Formula; System; Theory; Remark; Absolute IR intensity A per cell (E-field perpendicular to the surface) [km/mol]
a-SiO2 (4.1 OH/nm²); "band of the bend of OH bonded to Si (the lower in wavenumber of 2 such; 2 modes per cell) at the reacting site after the step O-H* + SiMe3(NEt2) → O-SiMe2(NEt2)* + CH4, 1.5 nm² surface cell"; GGA-PBEsol; "not checked against measurements; one small patch, and a learned potential made the glass; the product may have lower forms"; 41